First-principles data

Crystal	System	Functional	Remark	Result
gas-phase abstraction Pt(CH3)3Cp + F → Pt(CH2)(CH3)2Cp + HF	-	ωB97M-V//ωB97X-D3(BJ)	this method missed its lab check on transition metals' reaction enthalpies	reaction enthalpy ΔHr (298 K) -142.8 kJ mol⁻¹; free enthalpy of reaction ΔrG at 100 °C and 1 bar -151.4 kJ mol⁻¹; free enthalpy of reaction ΔrG at 200 °C and 1 bar -154.2 kJ mol⁻¹; free enthalpy of reaction ΔrG at 300 °C and 1 bar -157.2 kJ mol⁻¹; free enthalpy of reaction ΔrG at 400 °C and 1 bar -160.3 kJ mol⁻¹
zinc blende carborundum	Rh dopant on a Si site (Rh_Si), net spin 0 μB at charge +1 and 1 μB at charge 0	DD-r²SCAN	the carrier changes its orbital on the way; such barriers missed their lab check, and real ones can be far lower	Marcus barrier height for electron trapping at the defect with charge +1 0.18 eV; ΔEb for hole capture, q = 0 (classical, from potential energy curves along the configuration coordinate) 2.31 eV; Marcus hole-capture barrier, q = 0 1.89 eV